At the harmonic transition-state theory on rev-vdW-DF2 level, the reaction Al(dmap)(CH3)* → Al(CH3)* + dmap* on Cu(111) (dmap: 1-dimethylamino-2-propoxide) (remark: this method missed its lab check on barriers; the saddle has no imaginary mode on a rigid slab; DFT didn't follow the whole path) shows a log10(kf/s⁻¹) at 200 °C of -3.4, a log10(kf/s⁻¹) at 300 °C of -0.6, a log10(kf/s⁻¹) at 400 °C of 1.3 and a log10 of the backward rate constant in site⁻¹ s⁻¹ at 300 °C and unit coverages of 7.4.